First-principles data

DFT-r2SCAN run on ScZnGaSi in Pmmm finished: bulk resistivity at room temperature = 15 μΩ cm
r2SCAN+D3(BJ) run on H2AlCl5 in P1 (remark: doubtful: the cells may differ in a second way, such as a distortion that only some of them made, so their differences needn't come from the stated change; without LO-TO splitting) finished: ω_max(Γ) = 2817 cm-1
PET-OMAD-S (machine-learned potential) run on CsLiSe in P4/nmm finished: E_f = -1.2 eV/atom
DFT (LDA) run on Ge2S3 in C2/m (remark: without LO-TO splitting) finished: ω_max(Γ) = 353 cm-1
DFT (LDA) run on ScZn2SbO6 in R3 finished: cell volume per atom = 11 A^3/atom
PBEsol+DMFT run on LiVCoAl in F-43m, (001) plane strained biaxially by +2.4% finished: maximum long-time d-shell magnetic moment in the paramagnetic phase = 0.078 μ_B, instantaneous d-shell moment (maximum over sites) = 1.955 μ_B
DFT-r2SCAN run on Ga2Al2N3Sb in Cmm2 (remark: without LO-TO splitting) finished: ω_max(Γ) = 552 cm-1
optB88-vdW run on YPd2As2 in P-3m1 finished: DOS within ~0.2 eV of EF = 0.638 states/eV per atom
DFT-r2SCAN run on Ba2IrZnN in P4/mmm, +2% uniaxial strain along [110], other dimensions held finished: mean NN distance = 2.624 Å, d_min(Ba–first shell) = 2.932 Å, longest Ba–neighbour distance in the first coordination sphere = 2.932 Å
DFT-PBEsol run on In2Al3As5 in I-4m2, on the lattice of Ga2Al3As5 (remark: doubtful) finished: ε(0) = 12
DFT-PBEsol run on Sn2Si2CGe3 in Amm2, uniaxially strained by -4.5% along [001] finished: cell volume per atom = 21 A^3/atom
HISS+SOC run on Zn2SnSe4 in P-42m finished: calculated E_gap = 1.8 eV
r2SCAN+rVV10 run on PtTeCl2 in P21/m finished: electron effective mass m* = 0.41 m0
r2SCAN+D3(BJ) run on calcium peroxide in Cmcm finished: E_f = -2.1 eV/atom [lab value: CaO2 (tetragonal, I4/mmm): formation enthalpy = -156.4 kcal/mol (298 K)]
rVV10 run on SnPtS2Se2 in P-6m2 finished: cell volume per atom = 23 A^3/atom
PET-OMAD-S+D3(BJ) (machine-learned potential) run on SrAg2S2 in I4/mmm finished: E_f = -0.9 eV/atom
DFT-HSE06 run on Ca2PtSn in P4/mmm finished: calculated E_gap = 0.0 eV
DFT-PBEsol run on In2NBi in P4/nmm (remark: without LO-TO splitting) finished: ω_max(Γ) = 437 cm-1
AM05 run on Ta2Nb2MoP5 in P-6m2 finished: cell volume per atom = 15 A^3/atom
rVV10 run on ordered W0.5Mo0.5SeS in P1 (remark: doubtful) finished: electron effective mass m* = 0.69 m0
DFT-r2SCAN run on Au2AgAl in P4/mmm (remark: doubtful) finished: ⟨vF⟩ = 10.19 10⁵ m/s
r2SCAN+SOC run on Nb4TaTi3Si4 in C2/m finished: E_f = -0.6 eV/atom
DFT-r2SCAN run on ScCu2GaO4 in P-3m1, (0001) plane strained biaxially by +0.75% finished: strain along the (0001) plane normal = -0.365 %
DFT-PBEsol run on Heusler ZrNi2In finished: E_f = -0.5 eV/atom